Calculations on NaLiBeF4(0 0 1) in I-4 (a different cut) with r²SCAN (remark: may be polar) yield a surface energy σ of 1.2 J/m2.
With r²SCAN, we obtain for YSbO4(0 1 0) in C2/c a surface energy σ of 0.9 J/m2.
Calculations on LiLa3Y3Al3Se14(2-1-11) in P3 with r²SCAN+rVV10 yield a surface energy σ of 0.7 J/m2.
With r²SCAN, we obtain for the (150) surface of MgAl3GeN5 in C2221 a surface energy σ of 2.3 J/m2.
With r²SCAN+rVV10, we obtain for PbSe4(0 0 1) in P21 a surface energy σ of 0.2 J/m2.
Calculations on B8 BeS(11-20) with r²SCAN (remark: perhaps lowered by a distortion) yield a surface energy σ of 0.1 J/m2.
Calculations on Si2ON2(0 1 0) in Pbcn with r²SCAN yield a surface energy σ of 2.3 J/m2.
Calculations on the (101) surface of YTaRhIrSb2 in I212121 with r²SCAN yield a surface energy σ of 1.7 J/m2.
Calculations on the (001) surface of Mn2GaAlSi2 in P4mm (no spin) with r²SCAN (remark: may be polar) yield a surface energy σ of 1.6 J/m2.
Calculations on the (111) surface of L12 TiAl3 in Pm-3m with r²SCAN yield a surface energy σ of 1.1 J/m2.
Calculations on TlInGaI3(0 1 3) in P21/m with r²SCAN+rVV10 yield a surface energy σ of 0.2 J/m2.
With r²SCAN, we obtain for the (001) surface of In18O19 in Imm2 a surface energy σ of 0.8 J/m2.
With GGA-PBEsol, we obtain for TiTaRu2(2 2 1) in Fm-3m a surface energy σ of 2.7 J/m2.
With r²SCAN, we obtain for Ti2WB4(0 0 1) in Imm2 a surface energy σ of 3.7 J/m2.
With r²SCAN, we obtain for Ba3GaO5(1 0 0) in I4/mcm a surface energy σ of 0.6 J/m2.
With r²SCAN, we obtain for the (001) surface of SrTm5MgS8 in Immm a surface energy σ of 0.6 J/m2.
Calculations on rhombohedral perovskite LaGaO3(11-20) with r²SCAN yield a surface energy σ of 1.2 J/m2.
Calculations on Cs2RbHf3Ge3SbO16(0 0 1) in Cm with r²SCAN (remark: may be polar) yield a surface energy σ of 0.9 J/m2.
With r²SCAN+rVV10, we obtain for stannite Cu2HgSiTe4(0 0 1) a surface energy σ of 0.5 J/m2.
With GGA-PBEsol, we obtain for RhPtAl2(2 2 1) in Fm-3m a surface energy σ of 1.6 J/m2.
Calculations on Mo3Sb4AsTe2(1 0 0) in I4/mmm with r²SCAN+rVV10 yield a surface energy σ of 1.2 J/m2.
Calculations on Sr2Hf3O8(1 0 0) in C2/m with r²SCAN yield a surface energy σ of 0.8 J/m2.
With r²SCAN+rVV10, we obtain for Ba2SbI(0001) in R-3m a surface energy σ of 0.4 J/m2.
With r²SCAN, we obtain for ZrSiO4(1 1 0) in I41/amd a surface energy σ of 1.4 J/m2.